Calculated properties

Compound; Space group; Functional; Result
C₁₉H₁₆ClNO₃; #4; r2SCAN+rVV10; "mean Bader charge on carbon atoms 0.06 e; mean Bader charge on hydrogen atoms 0.06 e; mean Bader charge on oxygen atoms -0.73 e; mean Bader charge on nitrogen atoms 0.34 e; mean Bader charge on chlorine atoms -0.26 e"
CaInRh₂; #225; r2SCAN meta-GGA; "mean Bader charge on calcium atoms 1.27 e; mean Bader charge on rhodium atoms -0.84 e; mean Bader charge on indium atoms 0.41 e"
C₂IrN₇Sr₆; #18; r2SCAN meta-GGA; "mean Bader charge on strontium atoms 1.48 e; mean Bader charge on iridium atoms -0.32 e; mean Bader charge on carbon atoms 1.58 e; mean Bader charge on nitrogen atoms -1.67 e"
CeCs₂Se₆U; #225; r2SCAN+rVV10; "mean Bader charge on cesium atoms 0.81 e; mean Bader charge on cerium atoms 1.83 e; mean Bader charge on uranium atoms 2.00 e; mean Bader charge on selenium atoms -0.91 e"
CsRbSiTe₃; #12; r2SCAN+rVV10; "mean Bader charge on cesium atoms 0.78 e; mean Bader charge on rubidium atoms 0.80 e; mean Bader charge on silicon atoms 0.97 e; mean Bader charge on tellurium atoms -0.85 e"
Rh₂Sr₅Zn₅; #12; r2SCAN meta-GGA; "mean Bader charge on strontium atoms 1.29 e; mean Bader charge on rhodium atoms -1.38 e; mean Bader charge on zinc atoms -0.74 e"
C₁₁H₈Cl₄N₃ORe; #2; r2SCAN+rVV10; "mean Bader charge on rhenium atoms 2.27 e; mean Bader charge on carbon atoms 0.18 e; mean Bader charge on oxygen atoms -0.73 e; mean Bader charge on nitrogen atoms -0.86 e; mean Bader charge on hydrogen atoms 0.11 e; mean Bader charge on chlorine atoms -0.45 e"
Mn₂Ni₁₅Y₂; #166; r2SCAN meta-GGA; "mean Bader charge on yttrium atoms 1.74 e; mean Bader charge on manganese atoms 0.59 e; mean Bader charge on nickel atoms -0.31 e"
In₈Ir₂Sr; #55; r2SCAN meta-GGA; "mean Bader charge on strontium atoms 1.35 e; mean Bader charge on iridium atoms -1.31 e; mean Bader charge on indium atoms 0.16 e"
CoPt₉Sn₂; #123; r2SCAN meta-GGA; "mean Bader charge on cobalt atoms 0.82 e; mean Bader charge on platinum atoms -0.37 e; mean Bader charge on tin atoms 1.24 e"
Co5Pt7; Cm; r2SCAN meta-GGA; "mean Bader charge on cobalt atoms 0.52 e; mean Bader charge on platinum atoms -0.37 e"
C₁₁H₁₆N₆O₆; #2; r2SCAN+rVV10; "mean Bader charge on carbon atoms 0.77 e; mean Bader charge on hydrogen atoms 0.44 e; mean Bader charge on oxygen atoms -1.26 e; mean Bader charge on nitrogen atoms -1.34 e"
F₆Fr₃Zn; #225; r2SCAN meta-GGA; "mean Bader charge on francium atoms 0.95 e; mean Bader charge on zinc atoms 1.68 e; mean Bader charge on fluorine atoms -0.76 e"
MnNbTe2; Cmce; r2SCAN+rVV10; "mean Bader charge on manganese atoms 0.46 e; mean Bader charge on niobium atoms 0.91 e; mean Bader charge on tellurium atoms -0.68 e"
CrSbO4; I-4m2; r2SCAN+U; "mean Bader charge on chromium atoms 1.91 e; mean Bader charge on antimony atoms 3.11 e; mean Bader charge on oxygen atoms -1.26 e"
Sr3Ir4Zn2; C2/m; r2SCAN meta-GGA; "mean Bader charge on strontium atoms 1.33 e; mean Bader charge on iridium atoms -1.03 e; mean Bader charge on zinc atoms 0.07 e"
BaGaIn; #129; r2SCAN meta-GGA; "mean Bader charge on barium atoms 1.13 e; mean Bader charge on indium atoms -0.26 e; mean Bader charge on gallium atoms -0.87 e"
IIrLa; #164; r2SCAN+rVV10; "mean Bader charge on lanthanum atoms 1.70 e; mean Bader charge on iridium atoms -1.03 e; mean Bader charge on iodine atoms -0.67 e"
F₅O₇V₄; #1; r2SCAN+U; "mean Bader charge on vanadium atoms 2.38 e; mean Bader charge on oxygen atoms -0.87 e; mean Bader charge on fluorine atoms -0.70 e"
BaCuGe₂Pd; #119; r2SCAN meta-GGA; "mean Bader charge on barium atoms 1.29 e; mean Bader charge on palladium atoms -0.61 e; mean Bader charge on copper atoms -0.10 e; mean Bader charge on germanium atoms -0.29 e"
CuNi₃Se₈; #12; r2SCAN meta-GGA; "mean Bader charge on copper atoms 0.50 e; mean Bader charge on nickel atoms 0.49 e; mean Bader charge on selenium atoms -0.25 e"
V6BP2; P-62m; r2SCAN meta-GGA; "mean Bader charge on vanadium atoms 0.84 e; mean Bader charge on boron atoms -1.72 e; mean Bader charge on phosphorus atoms -1.67 e"
Br₈CsPb₂V; #2; r2SCAN+U+rVV10; "mean Bader charge on cesium atoms 0.87 e; mean Bader charge on lead atoms 1.21 e; mean Bader charge on vanadium atoms 1.63 e; mean Bader charge on bromine atoms -0.61 e"
Cl₆MnNa₃; #14; r2SCAN+U; "mean Bader charge on sodium atoms 0.89 e; mean Bader charge on manganese atoms 1.63 e; mean Bader charge on chlorine atoms -0.72 e"